glassy InGaZnO4, Ga atom (neighbours O at 1.87, 1.89, 2.05 and 2.12 Å; H at 1.56 Å; nearest metal Zn at 2.89 Å; 1.56 Å from the defect) at an O vacancy holding one H (charge -1; as H on metal; the missing O was bonded to 1 In and 3 Ga; nearest metals Ga at 2.0 Å, Ga at 2.2 Å, Ga at 2.5 Å, In at 2.5 Å and In at 2.9 Å) by HSE06 on r2SCAN geometries (remark: such values missed their lab check; a learned potential made the glass; metals trap two of the electrons, and in HSE06 such forms are almost never as stable as charge +1) => ⁷¹Ga NMR quadrupolar coupling parameter C_Q -28.1 MHz, EFG tensor asymmetry 0.62